C6H12N2O8 (P-1) by r²SCAN+D3(BJ)-ATM (remark: doubtful) -> hole conductivity effective mass (directional harmonic mean) 3.064 m_0
Li2HgSiS3Se (Cc) by vdW-DF-C09 -> hole conductivity effective mass (directional harmonic mean) 0.870 m_0
Be$_{2}$Zn$_{3}$Se$_{3}$Te$_{2}$ (R3m), under 1 GPa pressure by PBEsol -> hole conductivity effective mass (directional harmonic mean) 0.292 m_0
SrBa$_{2}$Te$_{3}$ (P-3m1), lattice fixed to that of SrPb$_{2}$Te$_{3}$ by PBEsol -> hole conductivity effective mass (directional harmonic mean) 0.308 m_0
Na$_{4}$UO$_{5}$ (I4/m) by r²SCAN+D4 -> hole conductivity effective mass (directional harmonic mean) 2.990 m_0
B$_{2}$GaAl$_{2}$N$_{5}$ (I-4m2) by v2-sregTM -> hole conductivity effective mass (directional harmonic mean) 1.035 m_0
KLiMoO$_{4}$ (I-4) by HSE03 (remark: doubtful) -> hole conductivity effective mass (directional harmonic mean) 5.588 m_0
Cs$_{4}$CuAuAs$_{2}$ (C2/m) by PBEsol -> hole conductivity effective mass (directional harmonic mean) 0.860 m_0